| formula | symmetry | case | functional | remark | result |
|---|---|---|---|---|---|
| Cl occupying the oxygen site in amorphous 1:4:1 In-Ga-Zn oxide | - | O site originally coordinated by three Ga atoms at 1.83, 1.92 and 2.15 Å | DD-PBE0 | a learned potential made the glass; not checked against measurements; one site in one model | Fermi level, counted upwards from the conduction band minimum, at which the ion takes two electrons and parts into a neutral O vacancy and a distant ion (charge +1) -0.05 eV |
| bare (110) surface of In₀.₅Ga₀.₅As | - | etch step *GaF + HF(g) → *GaF-F + H (on 1 As) (HF splitting its H-F bond; once the site has reacted with 1 HF), A_cell = 1.46 nm² | r2SCAN+rVV10 | the alloy is an ordered stand-in; charges from the smooth valence density | Bader charge of the reacting Ga atom at the transition state 1.28 e; Bader charge of the reacting As atom at the transition state -0.68 e; Bader charge of the reacting F atom at the transition state -0.75 e; Bader charge of the reacting H atom at the transition state 0.36 e |
| hydroxylated monoclinic HfO₂ (1̄11) facet with 2.3 terminal OH and 2.3 μ-OH groups per nm² | - | C atom (in C7H11NZr; bonded to H, 2 C and Zr; one of 5 alike) of the adsorbed product of the step O-H* + O-Zr(C5H5)(NMe2)2* → (O)2Zr(C5H5)(NMe2)* + HNMe2 (earlier: ZrCp(NMe2)3 binds at O-H and loses NMe2 as HNMe2), θ = 0.76 nm⁻² | PBEsol ΔSCF on r2SCAN+rVV10 geometries | its lab check passed, but had no case like this; the product may have lower forms | core-level C 1s binding energy (from the vacuum level of the adsorbate-free surface, calibrated to one measured line) 289.43 eV |
| titanium disilicide (TiSi₂) | Cmcm, orthorhombic | vacancy-mediated gallium diffusion, on the Si site, paired with a V_Si, axes a < c < b, rich limits from the pure elements or spontaneous vacancy formation, competing phases ignored | RPBE on r2SCAN geometries | the same calculation in r2SCAN missed its lab check; diffusion in real samples may be far faster | activation energy of diffusion with equilibrium vacancies (Ti-rich) 0.76 eV; activation energy of diffusion with equilibrium vacancies (Si-rich) 1.45 eV |
| amorphous InGaZnO₄ with 6.9 OH/nm² | - | band of the Ga-O stretch of OH bonded to Ga (the higher in wavenumber of 2 such; one mode per cell) at the reacting site before the step O-H* + O-ZnEt* → (O)2Zn* + C2H6 (earlier: ZnEt2 binds at O-H and loses Et as C2H6), 1.2 nm² per periodic cell | PBEsol | not checked against measurements; one small patch, and a learned potential made the glass; rough, from few k-points | infrared intensity (per cell, summed over both in-plane directions) 62 km/mol |
| m-zirconia | - | tantalum–magnesium defect pair (Ta(Zr)–Mg(Zr)), charge -2, spin 1/2, about C1 symmetry, nucleus: Mg with 6 O at 2.04 to 2.28 Å, part of the defect, 3.17 Å from the atom with the most spin | PBEsol on HSE06 geometries | the isotropic part lacks core polarization | isotropic ²⁵Mg hyperfine coupling a -0.62 MHz; axial ²⁵Mg hyperfine coupling b (A∥ = a + 2b) -0.10 MHz |
| CHNH₂* → NH₂* + CH* on Si/Ti-terminated Ti₅Si₃(0001) | - | - | harmonic transition-state theory on optB88-vdW//rev-vdW-DF2 | the same calculation in rev-vdW-DF2 missed its lab check on barriers; the program warned about an electronic state | log10 of the forward rate constant in s⁻¹ (200 °C) 7.4; log10 of the forward rate constant in s⁻¹ (300 °C) 8.6; log10 of the forward rate constant in s⁻¹ (400 °C) 9.4; log10 of the backward rate constant in s⁻¹ (300 °C, per site at unit coverages) -3.0 |
| KNbO₃ crystallized in a perovskite lattice | - | (111)-oriented film under 0% biaxial strain, space group R3m, pseudocubic setting with a ≤ b ≤ c | LDA | the same calculation in r2SCAN+rVV10 missed its lab check; functionals give different space groups; the cell is polar, so this may be a frozen ferroelectric's response; r2SCAN+rVV10 missed a lab check of how strain shifts anatase's soft mode | soft-mode frequency along a 150 cm-1; soft-mode frequency along b 150 cm-1; soft-mode frequency along c 150 cm-1; soft-mode share of the ionic permittivity along a 0.82; soft-mode share of the ionic permittivity along b 0.14; soft-mode share of the ionic permittivity along c 0.14 |